rVV10 predicts that Sr2RuH6(111) surface (space group Fm-3m) (13.0 Å film) has a theoretical smallest direct gap of 2.155 eV. r²SCAN predicts that LaPdGaAl(11-20) surface (space group R3m) (8.5 Å film) has a theoretical band gap of 0.00 eV. r²SCAN predicts that Hg-site Cu in ordered Cd0.5Hg0.5S (space group R3m) (1 in 7) has a lattice constant a of 4.138 Å, a lattice constant c of 20.29 Å, a mean distance from the doped site to its 4 nearest neighbours of 2.300 Å and a change in volume per atom of -2.913 %. r²SCAN predicts that a neutral vacant Pt site in PtCu6 (space group I4/mmm) (35-atom cell) has a density of states within about 0.4 eV of the Fermi level of 0.336 states/eV per atom. PBEsol predicts that LaSbO4 (space group I41/a) has an energy of formation of -2.36 eV/atom. r2SCAN0 gives a neutral C interstitial in CuN3C3H4Cl (space group P-1) (24-atom cell) (remark: doubtful) a theoretical widest gap near the Fermi level of 2.893 eV. vdW-DF-cx gives a neutral B interstitial in Ta2WSe4Te2 (space group P3m1) (36-atom cell, from the pure elements) (remark: doubtful: it includes the strain energy of another functional's geometry) a defect formation energy of 0.68 eV. LDA predicts that La2NiAl4Ge2(100) surface (space group I4/mmm) (6.3 Å film) (remark: doubtful: it includes the strain energy of another functional's geometry) has a surface energy of 1.27 J/m2. HSE06 predicts that Sn-site Pb (5-fold site) in Sr4Sn4O11 (space group Pm) (25% Pb) has a lattice constant a of 5.838 Å, a lattice constant b of 7.993 Å, a lattice constant c of 5.892 Å, a mean distance from the doped site to its 5 nearest neighbours of 2.285 Å and a change in volume per atom of 3.995 %. PBEsol gives a (100) film of Zr4PtCu (about 10 Å thick) a density of states within about 0.2 eV of the Fermi level of 1.145 states/eV per atom. PBEsol predicts that W3Ag (space group Immm) has a bulk modulus of 264 GPa. HSEsol predicts that BaLa2Co (space group R3m) has a density of states within about 0.2 eV of the Fermi level of 0.803 states/eV per atom and a mean Fermi velocity of 3.695 10⁵ m/s. r2SCAN+D3(BJ) gives RuRhAlSi (space group F-43m) an energy of formation of -0.88 eV/atom. SevenNet-l3i5 (machine-learned potential) gives ZrNbNi2Si4 (space group P4mm) a volume of 14.4 Å³/atom. r²SCAN gives GaAlS3(010) surface (space group Pnma) (5.3 Å film) an electron affinity of 3.99 eV. LDA gives Ga-site Ge (site 2 of 4) in ordered GaP0.125As0.875 (space group R3) (1 in 16) a substitution energy of 0.87 eV.